{"compound": "near-interfacial V_O defect with one S atom added, a-Al2O3 on a-InGa3Zn2O8", "system": "depth in a-Al2O3 = 0.7 Å, relative to interface 1", "method": "HSE06", "remark": "one site in one model; shallow levels aren't counted; includes a wider rearrangement of the stack; its depth differs with its charge", "stable defect charge at EF − EV = 0, with EV that of a-InGa3Zn2O8 [e]": 4, "stable defect charge for the Fermi level at the bottom of the conduction band of amorphous InGa3Zn2O8 [e]": 0.00}
{"compound": "O vacancy with 2 added F atoms near the amorphous HfO2/amorphous InGa3Zn2O8 interface", "system": "depth in a-HfO2 = 1.0 Å, relative to interface 1", "method": "r2SCAN", "remark": "one site in one model; shallow levels aren't counted", "stable defect charge at EF − EV = 0, with EV that of a-InGa3Zn2O8 [e]": 2, "stable defect charge for the Fermi level at the bottom of the conduction band of amorphous InGa3Zn2O8 [e]": 0.00}